First-principles data

## As1 K1 Nb2 S2 (space group P-6m2)
r2SCAN+rVV10 results
net spin moment: 0.00 μ_B/atom

## O47 Sb1 Zr24 (space group P1)
r²SCAN results
formation energy per atom: -3.59 eV per atom

## α-GaAsO4
r2SCAN+rVV10, averaged at 300 K results
average effective mass of holes: 12.68 m₀

## Sc4Ta2C5 (space group P2/m)
r²SCAN results
remark: the magnetic order is undecided
net spin moment: 0.04 μ_B/atom

## Co2 P2 Sc1 (space group I4/mmm)
r²SCAN results
maximum atomic magnetic moment μ_max: 0.75 Bohr magnetons
μ_0M_s: 0.00 T
magnitude of the spin polarization at the Fermi level: 0.00 %
energy change from FM to the most stable non-FM ordering: -8 meV per magnetic atom

## H1 N16 Ta8 Y8 (space group P-6m2), non-spin-polarized
r²SCAN results
calculated density: 10.20 g/cm^3
atomisation energy per atom: 6.87 eV per atom
density of states at the Fermi energy: 0.094 per eV per atom

## ordered GeSe0.5S1.5 (space group P2/c)
G0W0 from r2SCAN results
calculated G₀W₀ gap: 2.09 eV

## Al1 Ca1 Mg1 N4 P1 (space group I-4), (102) surface plane
r²SCAN results
specific surface energy: 2.05 J/m2

## Al2 Ir1 Pb1 Pd2 (space group I4/mmm)
r²SCAN results
bulk modulus B: 77 GPa

## Ba2CeO4 (space group Pbam), (101) surface
r²SCAN results
specific surface energy: 0.68 J/m2

## Co1 Ni3 P2 Si6 (space group R-3m), (01-11) surface plane, non-spin-polarized
r²SCAN results
specific surface energy: 1.02 J/m2

## Mo1 N3 V1 (space group Cmcm), (112) surface plane
r²SCAN results
specific surface energy: 1.40 J/m2

## Bi2SeS3 (space group Cmc21)
vdW-DF-cx results
volume per atom: 24.9 Å3/atom

## As1 Cs2 Se2 (space group C2/m)
r2SCAN+rVV10 results
shear elastic modulus: 6 GPa
Young's modulus: 16 GPa

## In1 O5 P1 Zn1 (space group Pnnm)
r2SCAN+rVV10 results
bulk modulus B: 87 GPa

## Al2 B1 Nd2 Ru2 (space group I4/mmm)
r²SCAN results
volume per atom: 19.6 Å3/atom